Calculated properties

fluorinated (-111) surface of monoclinic HfO2 with 18.3 F atoms per nm², top Hf atom (originally bonded to already come out onto the surface, 6.3 Å from its site, and has 6 F) carrying 2 CH3CN, on a reconstructed surface, cell area 1.31 nm²
functional: r2SCAN+rVV10
remark: the surface has many rebuilt forms, and lower ones may exist; the surface is metastable, as it has a lower form
Hf Bader charge: 2.87 e
total Bader charge of the ligands: 0.20 e
outward relaxation of the Hf atom: -0.05 Å
shortest bond length between the Hf atom and the surface: 2.14 Å
residual coordination number of the Hf atom to the surface: 3